First-principles data

Q: What does r²SCAN give for the (151) surface plane of Ti₄AgIn (space group #65)?
A: The WF is 4.20 eV.

Task: estimate the r²SCAN result for the (510) surface plane of Co₃Ni₇ (space group #12).
Answer: WF 4.94 eV

Task: estimate the r²SCAN result for the (101̄2) surface plane of Ca₂YbO₃ (space group #164).
Answer: WF 2.47 eV

Q: What does r²SCAN give for the (331) surface plane of L21 Cu₂MnAl?
A: The WF is 4.28 eV.

Q: What does r²SCAN give for the (101̄0) surface plane of Sc₃Al (space group #194)?
A: The WF is 3.22 eV.

Q: What does r²SCAN give for the (015) surface of Li4MgHg3 (space group Immm)?
A: The WF is 3.36 eV.

Task: estimate the r²SCAN result for the (110) surface plane of Ca₂Cd₅ (space group #72).
Answer: WF 3.02 eV

Task: estimate the r²SCAN result for the (170) surface plane of CaIrSn₂ (space group #63).
Answer: WF 3.46 eV

Q: What does r²SCAN give for the (0001) surface plane of Hf₅CuSb₃ (space group #193)?
A: The WF is 3.42 eV.

Task: estimate the r2SCAN+rVV10 result for the (001) surface plane of Sm₂PbTe (space group #141).
Answer: WF 3.78 eV

Task: estimate the r²SCAN result for the (110) surface plane of MnAl₃ (space group #139).
Answer: WF 4.35 eV

Task: estimate the r²SCAN result for the (001) surface plane of Tb₄Se₅ (space group #87).
Answer: WF 3.00 eV

Task: estimate the r²SCAN result for the (110) surface plane of Pd₂CuBe (space group #123).
Answer: WF 4.76 eV

Q: What does r2SCAN+rVV10 give for the (11-3) surface of Pd3AgBi (space group P21/m)?
A: The WF is 4.61 eV.

Q: What does r²SCAN give for the (101) surface plane of Sc₆Fe₂Cd (space group #71)?
A: The WF is 3.58 eV.

Task: estimate the r²SCAN result for the (112̄0) surface plane of ScHf₃ (space group #194).
Answer: WF 3.40 eV

Q: What does r²SCAN give for the (211) surface plane of HfNi₄As₂ (space group #136) (spin-unpolarized)?
A: The WF is 4.57 eV.

Q: What does r²SCAN give for the (01-12) surface of Sc2C (space group P-3m1)?
A: The WF is 3.13 eV.

Task: estimate the r²SCAN result for the (112) surface plane of La₃Pd₄Ge₄ (space group #71).
Answer: WF 3.59 eV

Task: estimate the r²SCAN result for the (131) surface plane of Pr₆N₅ (space group #12).
Answer: WF 2.23 eV

Task: estimate the r²SCAN result for the (100) surface plane of NaCl-type protactinium nitride.
Answer: WF 2.41 eV

Q: What does r²SCAN give for the (31̄2̄1) surface plane of Ag₆BiF₁₂ (space group #148)?
A: The WF is 6.51 eV.

Task: estimate the r²SCAN result for the (023) surface of Ti4SiC2 (space group Cmcm).
Answer: WF 3.74 eV

Q: What does r²SCAN give for the (0001) surface plane of Sc₃Rh₄Zn (space group #166)?
A: The WF is 4.23 eV.